Calculated properties

1. zinc-blende GaAs (F-43m), vacancy of As, charge 0, spin 1/2, about Cs symmetry, nucleus: As with 4 Ga at 2.44 to 2.51 Å, 5.99 Å from the atom with the most spin, mean of 2 alike: DD-PBE0 on HSE06 geometries (remark: this charge is never the stable one; the isotropic part lacks core polarization) isotropic ⁷⁵As hyperfine coupling a 115 MHz, axial ⁷⁵As hyperfine coupling b (A∥ = a + 2b) 6.71 MHz